DFT results

r2SCAN run on La2AlGe2 [P4/mbm], neutral H_i, 30-atom cell finished: near-Fermi-level density of states (DOS, window half-width ≈ 0.4 eV) = 0.469 states/eV per atom
r2SCAN run on γ-Nb4N3, Co_Nb (4-fold site), 12.5% Co finished: near-Fermi-level density of states (DOS, window half-width ≈ 0.4 eV) = 0.424 states/eV per atom, electron spin polarization in an energy window around E_F = -3.55 %, total magnetic moment per cell = 1.737 μ_B, largest on-site spin moment = 1.704 μ_B
r2SCAN run on WNi4 [C2/m], Au substituting for Ni, 1 in 24 finished: energy of substitution = 0.80 eV
r2SCAN run on Hg4MgSe4Te [Imm2] finished: lattice parameter along the a axis = 4.422 angstrom, lattice parameter b = 4.432 angstrom, c = 30.89 angstrom, D_calc = 6.969 g/cm3, average nearest-neighbor distance ⟨d_NN⟩ = 2.673 angstrom, mean interatomic distance between magnesium and its 4 nearest neighbouring atoms = 2.680 angstrom
BEEF-vdW run on Pb2SSe [Fmmm], (100) surface, 10.6 Å film (remark: doubtful: it includes the strain energy of another functional's geometry) finished: surface energy σ = 0.50 J m-2
HSE06 run on Fe5Ni7 [C2/m], (100) surface, 10.5 Å film finished: work function Φ = 4.32 eV
r2SCAN run on Ti5VIr6 [Immm] finished: ΔE_f = -0.93 eV atom⁻¹
optB88-vdW run on V5Mo [C2/m], (110) surface, 11.0 Å film finished: work function Φ = 3.97 eV
r2SCAN run on TiMnFeAl [F-43m] (remark: doubtful) finished: near-Fermi-level density of states (DOS, window half-width ≈ 0.2 eV) = 0.598 states/eV per atom, average electron speed at the Fermi level = 3.439 10⁵ m/s, electron spin polarization in an energy window around E_F = -9.23 %, largest on-site spin moment = 3.041 μ_B
rSCAN run on Mg2RhIn [Cmcm] finished: near-Fermi-level density of states (DOS, window half-width ≈ 0.4 eV) = 0.413 states/eV per atom
r²SCAN+D3(BJ) run on cesium hexachlororuthenate [Fm-3m], (110) surface, 7.2 Å film finished: magnetic moment per atom = 0.22 μB/atom
r²SCAN+SOC run on Pd5InSe [P4/mmm], Te_Se, 1 in 4 (remark: doubtful: it includes the strain energy of another functional's geometry) finished: energy of substitution = -0.12 eV
r2SCAN run on TiRuRhZn [P4mm], neutral Zn_Ru, 32-atom cell finished: near-Fermi-level density of states (DOS, window half-width ≈ 0.4 eV) = 0.403 states/eV per atom
HISS run on Ca3RhSn3 [C2/m], (110) surface, 8.4 Å film (remark: doubtful: it includes the strain energy of another functional's geometry) finished: surface energy σ = 0.84 J m-2
r2SCAN run on Sc6Ru5Co [Immm], (001) surface, 13.4 Å film finished: average nearest-neighbor distance ⟨d_NN⟩ = 2.709 angstrom, film thickness measured between the outermost atomic centers = 11.16 angstrom, min. internuclear distance = 2.679 angstrom
MVS run on MgNiSi [P4/nmm], (100) surface, 7.7 Å film finished: work function Φ = 4.40 eV
PBEsol+DMFT run on Rh5Pt2 [I4/mmm], neutral Vac_Rh (site 1 of 3), 35-atom cell finished: maximum PM-phase persistent d-shell moment = 0.187 μ_B, maximum short-time (τ = 0) d-shell moment = 1.328 μ_B
r2SCAN run on ZnCr2Te4 [Fd-3m], neutral Zn-on-Cr antisite, 28-atom cell finished: average outward displacement of the defect's nearest neighbors = 0.047 angstrom, maximum host-atom displacement = 0.064 angstrom
r2SCAN run on Ti2Pt2InBi [I-42d], (110) surface, 4.4 Å film finished: surface energy σ = 1.41 J m-2
r²SCAN+rVV10 run on LaY3O6 [R3], neutral Vac_Y (site 3 of 3), 70-atom cell finished: computed maximum gap around the Fermi energy = 3.917 eV, computed occupied-unoccupied gap = 0.635 eV
HSE06 run on Sr3Ag2In9 [C2/m] finished: near-Fermi-level density of states (DOS, window half-width ≈ 0.4 eV) = 0.228 states/eV per atom
r2SCAN run on Mo3Al2C [P4132] finished: lattice parameter along the a axis = 6.857 angstrom; vs experiment: a = 6.86 Å (beta-Mn type (A13))
HSE06 run on Y6Al2C [Fm-3m], (111) surface, 16.6 Å film finished: work function Φ = 3.65 eV
r2SCAN run on MgPb4Se5 [C2/m], (100) surface, 18.3 Å film finished: computed minimum direct band gap = 1.320 eV
HSE06+D3(BJ) run on Hf3TiS8 [R-3m], La_Hf, 1 in 12 finished: computed maximum gap around the Fermi energy = 1.077 eV, computed occupied-unoccupied gap = 0.000 eV
r2SCAN run on La2RhSn4 [Amm2] finished: near-Fermi-level density of states (DOS, window half-width ≈ 0.2 eV) = 0.502 states/eV per atom
HSEsol run on hafnium disilicide, (0001) thin film, about 11 Å thick, with Nb for the outermost Hf finished: near-Fermi-level density of states (DOS, window half-width ≈ 0.2 eV) = 0.452 states/eV per atom
HSE06 run on Sn5As4P [I4/mmm], (100) surface, 6.0 Å film (remark: doubtful: it includes the strain energy of another functional's geometry) finished: surface energy σ = 0.60 J m-2
HSE06 run on VMo2CrO6 [R3] (remark: doubtful) finished: computed maximum gap around the Fermi energy = 0.283 eV, computed occupied-unoccupied gap = 0.283 eV, largest on-site spin moment = 2.445 μ_B
r²SCAN+SOC run on Ti3Mo3Al2 [R32], (10-10) surface, 6.1 Å film finished: work function Φ = 3.97 eV
LDA run on Mg2ScZn [F-43m], neutral Vac_Mg (next to 4 Mg and 4 Sc), 32-atom cell finished: near-Fermi-level density of states (DOS, window half-width ≈ 0.4 eV) = 0.506 states/eV per atom
HSE12s run on HfMoN2 [Pnma], (100) surface, 8.1 Å film (remark: doubtful: the cell's symmetry or starting geometry may have kept it from a lower structure) finished: work function Φ = 4.52 eV